{"compound": "MgIn₅Ga", "space_group": "P4/mmm, No. 123", "method": "r2SCAN", "Bader partial charge averaged over Mg sites [e]": 1.43, "Bader partial charge averaged over In sites [e]": -0.24, "Bader partial charge averaged over Ga sites [e]": -0.21}
{"compound": "Mn(HSO₄)₂·H₂O", "space_group": "P2₁/c, No. 14", "method": "r2SCAN+U+rVV10", "Bader partial charge averaged over Mn sites [e]": 1.66, "Bader partial charge averaged over H sites [e]": 0.65, "Bader partial charge averaged over S sites [e]": 4.07, "Bader partial charge averaged over O sites [e]": -1.38}
{"compound": "Hf₅CN₄", "space_group": "R-3m, No. 166", "method": "r2SCAN", "Bader partial charge averaged over Hf sites [e]": 2.05, "Bader partial charge averaged over C sites [e]": -2.23, "Bader partial charge averaged over N sites [e]": -2.00}
{"compound": "Mg₄Pt₂AlGe", "space_group": "P-6m2, No. 187", "method": "r2SCAN", "Bader partial charge averaged over Mg sites [e]": 1.55, "Bader partial charge averaged over Pt sites [e]": -3.70, "Bader partial charge averaged over Al sites [e]": 1.51, "Bader partial charge averaged over Ge sites [e]": -0.32}
{"compound": "Na₂SrAl₄Si₄O₁₆", "space_group": "Iba2, No. 45", "method": "r2SCAN", "Bader partial charge averaged over Na sites [e]": 0.89, "Bader partial charge averaged over Sr sites [e]": 1.71, "Bader partial charge averaged over Al sites [e]": 2.58, "Bader partial charge averaged over Si sites [e]": 3.33, "Bader partial charge averaged over O sites [e]": -1.70}
{"compound": "RbBa(CO₃)F", "space_group": "P-6m2, No. 187", "method": "r2SCAN", "Bader partial charge averaged over Rb sites [e]": 0.91, "Bader partial charge averaged over Ba sites [e]": 1.66, "Bader partial charge averaged over C sites [e]": 2.31, "Bader partial charge averaged over O sites [e]": -1.34, "Bader partial charge averaged over F sites [e]": -0.86}
{"compound": "Ti₂Ge", "space_group": "I4/mmm, No. 139", "method": "r2SCAN", "Bader partial charge averaged over Ti sites [e]": 0.95, "Bader partial charge averaged over Ge sites [e]": -1.91}
{"compound": "YMn₂AsN", "space_group": "Cmcm, No. 63", "method": "r2SCAN", "Bader partial charge averaged over Y sites [e]": 1.86, "Bader partial charge averaged over Mn sites [e]": 0.68, "Bader partial charge averaged over As sites [e]": -1.44, "Bader partial charge averaged over N sites [e]": -1.78}
{"compound": "TiPd₁₄In", "space_group": "P4/mmm, No. 123", "method": "r2SCAN", "Bader partial charge averaged over Ti sites [e]": 1.62, "Bader partial charge averaged over Pd sites [e]": -0.18, "Bader partial charge averaged over In sites [e]": 0.89}
{"compound": "Li₂PtAl", "space_group": "F-43m, No. 216", "method": "r2SCAN", "Bader partial charge averaged over Li sites [e]": 0.84, "Bader partial charge averaged over Pt sites [e]": -3.15, "Bader partial charge averaged over Al sites [e]": 1.47}
{"compound": "Yb₂Fe₁₂P₇", "space_group": "P-6, No. 174", "method": "r2SCAN", "Bader partial charge averaged over Yb sites [e]": 1.42, "Bader partial charge averaged over Fe sites [e]": 0.43, "Bader partial charge averaged over P sites [e]": -1.15}
{"compound": "Sc₂HfGe₂", "space_group": "P4/mbm, No. 127", "method": "r2SCAN", "Bader partial charge averaged over Sc sites [e]": 1.48, "Bader partial charge averaged over Hf sites [e]": 0.68, "Bader partial charge averaged over Ge sites [e]": -1.82}
{"compound": "LiMn3(PO4)3", "space_group": "C2/c", "method": "r2SCAN+U", "Bader partial charge averaged over Li sites [e]": 0.93, "Bader partial charge averaged over Mn sites [e]": 1.83, "Bader partial charge averaged over P sites [e]": 3.88, "Bader partial charge averaged over O sites [e]": -1.50}
{"compound": "Y3Pt2Sn3", "space_group": "Cmcm", "method": "r2SCAN", "Bader partial charge averaged over Y sites [e]": 1.69, "Bader partial charge averaged over Pt sites [e]": -1.78, "Bader partial charge averaged over Sn sites [e]": -0.51}
{"compound": "C₁₆H₁₆CuN₂S₄", "space_group": "P2₁/c, No. 14", "method": "r2SCAN+rVV10", "Bader partial charge averaged over N sites [e]": -1.31, "Bader partial charge averaged over H sites [e]": 0.07, "Bader partial charge averaged over Cu sites [e]": 0.70, "Bader partial charge averaged over C sites [e]": 0.08, "Bader partial charge averaged over S sites [e]": -0.12}
{"compound": "Gd₃Ni₆Al₂", "space_group": "Im-3m, No. 229", "method": "r2SCAN", "Bader partial charge averaged over Gd sites [e]": 1.23, "Bader partial charge averaged over Ni sites [e]": -1.00, "Bader partial charge averaged over Al sites [e]": 1.16}
{"compound": "Bi₂InCrO₆", "space_group": "P2₁/c, No. 14", "method": "r2SCAN+U", "Bader partial charge averaged over Bi sites [e]": 1.94, "Bader partial charge averaged over In sites [e]": 1.95, "Bader partial charge averaged over Cr sites [e]": 1.88, "Bader partial charge averaged over O sites [e]": -1.28}
{"compound": "C₁₂H₁₉Cl₃N₂O", "space_group": "P1, No. 1", "method": "r2SCAN+rVV10", "Bader partial charge averaged over C sites [e]": 0.14, "Bader partial charge averaged over H sites [e]": 0.16, "Bader partial charge averaged over O sites [e]": -1.17, "Bader partial charge averaged over N sites [e]": -1.18, "Bader partial charge averaged over Cl sites [e]": -0.42}
{"compound": "V2Te3", "space_group": "C2/m", "method": "r2SCAN+rVV10", "Bader partial charge averaged over V sites [e]": 1.10, "Bader partial charge averaged over Te sites [e]": -0.73}
{"compound": "Nb₆Mo₃Rh", "space_group": "P2₁/m, No. 11", "method": "r2SCAN", "Bader partial charge averaged over Nb sites [e]": 0.53, "Bader partial charge averaged over Mo sites [e]": -0.60, "Bader partial charge averaged over Rh sites [e]": -1.37}
{"compound": "TaNb₂Rh", "space_group": "Ama2, No. 40", "method": "r2SCAN", "Bader partial charge averaged over Ta sites [e]": 0.55, "Bader partial charge averaged over Nb sites [e]": 0.63, "Bader partial charge averaged over Rh sites [e]": -1.82}
{"compound": "Na₂PH", "space_group": "Cmcm, No. 63", "method": "r2SCAN", "Bader partial charge averaged over Na sites [e]": 0.82, "Bader partial charge averaged over P sites [e]": -1.01, "Bader partial charge averaged over H sites [e]": -0.63}
{"compound": "C₄H₁₂FeN₁₀S₄", "space_group": "P-1, No. 2", "method": "r2SCAN+rVV10", "Bader partial charge averaged over Fe sites [e]": 1.17, "Bader partial charge averaged over C sites [e]": 0.73, "Bader partial charge averaged over N sites [e]": -0.95, "Bader partial charge averaged over H sites [e]": 0.45, "Bader partial charge averaged over S sites [e]": 0.01}
{"compound": "Pu₂OBr₈", "space_group": "Immm, No. 71", "method": "r2SCAN+rVV10", "Bader partial charge averaged over Pu sites [e]": 2.16, "Bader partial charge averaged over O sites [e]": -1.01, "Bader partial charge averaged over Br sites [e]": -0.41}